Compound	Symmetry	System	Theory	Remark	Result
α-Al2O3(0001) bearing 15.3 bridging OH per nm² (hydroxylated)	-	reaction O-SiH(NMe2)2* + H2O → O-SiH(NMe2)(OH)* + HNMe2 (co-reactant's ligand exchange; following O-H* + SiH(NMe2)3 → O-SiH(NMe2)2* + HNMe2; the grafted Si is bonded to one O of the surface), simulation box cross-sectional area: 1.37 nm2	RPBE//r2SCAN+rVV10	not checked against measurements	pre-reaction adsorption energy (negative = energetically favorable) -0.27 eV; reaction energy from separated reactants to separated products -1.13 eV; energy of reaction with all products still adsorbed, relative to the isolated reactants -1.08 eV; energy required to desorb the gaseous product -0.05 eV
thermal atomic layer deposition of Ti5Si3 on the Si/Ti-terminated Ti5Si3(0001) surface using Ti(N(CH3)2)_4 followed by Si3H8	-	doses: 10 Pa for 2 s then 100 Pa for 10 s, with 5 s purges	a mean-field microkinetic model on optB88-vdW//rev-vdW-DF2 (worse than guessing on published processes)	this model missed its lab check; the model has no sink for the precursor's carbon, so any that stays limits growth; no growth of Ti5Si3, with solid SiC favoured; that may be false, as this functional puts deposition too far uphill	net Si growth per cycle at 300 °C 0.00 atoms/nm²; net Ti growth per cycle at 300 °C 0.00 atoms/nm²; net Si growth per cycle at 400 °C 0.00 atoms/nm²; net Ti growth per cycle at 400 °C 0.00 atoms/nm²
cleavage of the Si-C bond in SiF3-CH2Cl by aqueous HF2⁻, a cluster model for as-deposited and plasma-treated low-k dielectrics	-	with 3 extra explicit water molecules and 1 M etchant, via an associative route	LC-ωPBE-D3(BJ)/SMD//B3LYP-D4	this method missed its lab check; the change with temperature is unreliable	base-10 logarithm of the per-bond Eyring rate in s⁻¹ at 80 °C and an etchant concentration of 1 mol L⁻¹ -1.3
amorphous In-Ga oxide (In:Ga = 3:1)	-	In atom (bonded to 6 O at 2.11 to 2.27 Å), defect-free, quenched sample 5	HSE06 on r2SCAN geometries	such values missed their lab check, which had only other elements; a learned potential made the glass	quadrupole coupling constant C_Q of ¹¹⁵In 160 MHz
otherwise H-covered InN(0001)	-	reaction GaCH3(g) + NH2* → NH(GaH(CH3))* (insertion in a surface bond) at a surface In atom, H on three top atoms in four, a neighbouring In bears H, 1.30 nm² cell	r2SCAN+rVV10	the surface rearranged as it relaxed	new Ga-N bond length in the product 1.81 Å; new Ga-H bond length in the product 1.80 Å
CH-for-Se substitution in a free-standing octahedral (1T) ZrSe2 monolayer	-	-	rev-vdW-DF2	depends on the cell's size; one charge is never the lowest in HSE06 (negative U); such values missed their lab check	(+1/0) charge transition level above the VBM -0.52 eV; (+1/0) charge transition level below the CBM 0.98 eV; absolute (+1/0) transition level (vacuum level = 0) -6.28 eV
OH-terminated bixbyite In2O3(111) with a bridging OH density of 3.4 nm⁻²	-	adsorbed product of the step O-H* + ZrCp(NMe2)3 → O-Zr(C5H5)(NMe2)2* + HNMe2, adsorption density 0.56 nm⁻²	r2SCAN on r2SCAN+rVV10 geometries	the product may have lower forms	adsorbate-induced vacuum level shift relative to the adsorbate-free surface -0.24 eV
clean copper (100) surface	-	reaction NH3 → NH2* + H* (dissociative adsorption), slab model with a 1.01 nm² lateral cell	transition-state theory on RPBE//r2SCAN+rVV10	r2SCAN+rVV10 missed its lab check on barriers	log10 of the rate constant in s⁻¹ from the adsorbed state at 300 °C -0.2; log10 of the rate constant in s⁻¹ from the adsorbed state at 400 °C 1.6
a-InGaZnO4 model prepared by cooling at 270 K/ps	-	O atom (neighbours Ga at 1.80 Å (which has 4 O), Ga at 1.91 Å (5 O), In at 2.18 Å (5 O); 1.93 Å from the defect) at an O vacancy (charge +2; the missing O was bonded to 1 In, 2 Ga and 1 Zn; nearest metals Ga at 2.1 Å, In at 2.2 Å, Ga at 2.3 Å, Zn at 2.4 Å and Ga at 3.6 Å), broadened by 1 eV, energy scale aligned to the experimental peak of ZnO	LAK with a full core hole on r2SCAN geometries	not checked against measurements; a learned potential made the glass	O K-edge XAS cross section at the maximum of the sole peak 1.13 Mb
amorphous In-Ga-Zn oxide (In:Ga:Zn = 3:2:1)	-	Zn atom (bonded to 5 O; 2.85 Å from the defect) at interstitial H (charge +1; as a hydroxyl; nearest metals In at 2.3 Å, In at 2.5 Å, In at 2.6 Å, Zn at 2.7 Å and In at 2.8 Å)	r2SCAN	such values missed their lab check; a learned potential made the glass	nuclear quadrupole coupling constant C_Q of ⁶⁷Zn -26.9 MHz; η (EFG) 0.51
Zn-Se acid hydrolysis TS with H3O⁺ in water, Zn(OH)(H2O)2-SeH cluster model of ZnSe	-	3 further explicit waters, etchant at 1 mol/L, hydrolysis; at this point: Zn-Se breaks	ωB97M-V/SMD//B3LYP-D4	-	Zn-Se WBO (bond to leaving group) 0.04; charge of the central Zn in Knizia's intrinsic atomic orbital scheme 1.56 e; leaving-selenium IAO charge -0.83 e
hydroxylated m-HfO2(-111) slab carrying 2.3 terminal OH and 2.3 bridging OH groups per square nanometre	-	reaction O-Mg(C5H5)* + H2O → O-Mg(OH)* + CpH (co-reactant's ligand exchange; following O-H* + MgCp2 → O-Mg(C5H5)* + CpH; the grafted Mg is bonded to two O and one OH of the surface), simulation box cross-sectional area: 1.31 nm2	HSE06-D3(BJ)//r2SCAN+rVV10	not checked against measurements	pre-reaction adsorption energy (negative = energetically favorable) -1.33 eV; reaction energy from separated reactants to separated products 0.01 eV; overall reaction energy at the most favourable site found (isolated reactants → isolated products) -0.23 eV; energy of reaction with all products still adsorbed, relative to the isolated reactants -1.08 eV; energy required to desorb the gaseous product 1.09 eV
OH-terminated α-cristobalite SiO2(101) with 4.9 OH nm⁻² as single silanols	-	reaction O-Ta(NMe2)4* + H2S → O-Ta(NMe2)3(SH)* + HNMe2 (co-reactant's ligand exchange; following O-H* + Ta(NMe2)5 → O-Ta(NMe2)4* + HNMe2; the grafted Ta is bonded to one O of the surface), simulation box cross-sectional area: 1.63 nm2	r2SCAN+rVV10	-	vacuum-referenced highest occupied level of the unreacted slab -5.08 eV; slab LUMO energy relative to vacuum before the reaction step -1.26 eV; transition-state shift in the cell's outward dipole with respect to the surface before the reaction step 0.04 e Å
an extra F atom in amorphous Ta50C25N25	-	mean over cells	r2SCAN on a learned potential's geometries	a learned potential made the glass; too high, as those sites weren't relaxed in DFT	median site energy of the other sites relative to the most stable site 2.62 eV
MgZnO2	Pmc21	As_Mg center, ordered alloy	r2SCAN with HSE06 band edges	a further charge may be stable	most positive stable charge 3 e; minimum stable charge q_min 1 e
amorphous InGaZnO_x (In/Ga/Zn molar ratio 4/1/1)	-	O atom (of a hydroxyl; neighbours In at 2.09 Å (which has 5 O), In at 2.28 Å (6 O), In at 2.41 Å (6 O); H at 0.972 Å; 0.97 Å from the defect) at interstitial H (charge +1; as a hydroxyl; nearest metals In at 2.5 Å, In at 2.5 Å, In at 2.8 Å, In at 3.0 Å and In at 3.3 Å), broadened by 1 eV, energy scale aligned to the experimental peak of ZnO	r2SCAN with half a core hole	not checked against measurements; a learned potential made the glass	O K-edge XAS peak cross-section (1st of 2 peaks) 1.14 Mb; oxygen K-edge photoabsorption cross section at peak 2 of 2 0.89 Mb
Ga3AlP4	P-43m	F_P center, atomically ordered alloy, each species in equilibrium with its pure elemental phase	r2SCAN with HSE06 band edges	not checked against measurements	formation energy (E_F = E_g/2) -1.02 eV; defect charge state q (E_F at midgap) 0.00 e
F-43m phase of AlP with C-for-P substitution at 6.25% of the P positions (doping level 1.5×10²¹ cm⁻³)	-	non-SOC calculation, ordered array of neutral impurities, host at its undoped r2SCAN lattice constants	r2SCAN	not checked against measurements	Fermi level position below the valence band maximum of the undoped host at the same hole concentration with a jellium background 0.206 eV
α-AlF3(01-12) at its sixfold site	-	ligand transfer F* + BCl3 → Cl* + BFCl2, which hands Cl to a top Al atom (originally bonded to 6 F), 1.92 nm² cell	rev-vdW-DF2//r2SCAN+rVV10	not checked against measurements	energy of the deepest well located, relative to the separated reactants -1.14 eV; reaction energy from the deepest bound state found to the separated products 0.94 eV
regular Si–Si linkage near the (001) Si/SiO2 interface (model #3)	-	1.5 Å from interface 1 into the Si, bonds to 1 O and 3 Si	HSE06	one site in one model	shortest distance across the site, Si-Si (charge state +2) 3.06 Å
SiO2 on (11-20)-oriented SiC (4H polytype)	-	C atom (bonded to 3 Si at 1.84 to 1.85 Å; 2.3 Å from the defect's centre; 2.2 Å into the 4H-SiC from the interface) at a Si vacancy with added 2 H (charge -1; spin moment 1 μB; 2.1 Å into the 4H-SiC from the interface) in a stack	HSE06	one small model of the interface	ground-state intrinsic atomic orbital (IAO) charge on the carbon atom -0.89 e
Si(100)-(2×1), with one OH and one H on each dimer, and every OH on the same side of the row	-	band of the C-C stretch of CH3 bonded to C (mixed with the rock of CH3 bonded to C; the higher in wavenumber of 2 such; 2 modes per cell) at the reacting site after the step O-H* + Hf(NEtMe)4 → O-Hf(NEtMe)3* + HNEtMe, 1.2 nm² cell	rev-vdW-DF2	the product may have lower forms	intensity-weighted band center in the harmonic approximation 1045 cm^-1
inward diffusion of B at the W(100) surface	-	1.2 B atoms/nm², from its most stable site up to 2.15 Å deep to that 2.15 to 4.3 Å deep	RPBE + harmonic transition-state theory on rescaled rev-vdW-DF2 geometries and vibrations	not checked against measurements; a host atom moved far off its site; a lower route may have been missed	rate constant at 200 °C expressed as log₁₀(k/s⁻¹) -21.8; rate constant at 300 °C expressed as log₁₀(k/s⁻¹) -15.7; rate constant at 400 °C expressed as log₁₀(k/s⁻¹) -11.5
Ir	Fm-3m	randomly placed Re atoms on Ir sites, 12.0 for every 100 atomic sites of the perfect crystal	PBEsol	-	typical nearest-neighbour Re–Re separation 2.71 Å; typical nearest-neighbor distance from Re to Ir 2.67 Å; typical nearest-neighbour Ir–Ir separation 2.68 Å